Computed values

Bi2 Cl3 O3 Y1 in P2$_{1}$/m, monoclinic; r²SCAN+rVV10; net moment: 0.00 μB per atom
YIn$_{2}$N$_{3}$ (yttrium indium nitride) in Cmc2$_{1}$, orthorhombic; r²SCAN; computed band gap: 1.00 eV
ScPtBi in F-43m; r²SCAN; density: 10.92 g/cm³; energy above competing phases: -169 meV/atom; cohesive energy: 5.06 eV/atom; states at Fermi level: 0.01 per eV per atom
H30Si14C6O25 in P321; an optimally tuned hybrid (PBE-based); computed excess of the least direct gap over the band gap, by the optimally tuned hybrid: 0.20 eV; tuned share of exact exchange at short range: 42.7 %; spread of the Wannier function that it's tuned on: 1.15 Å²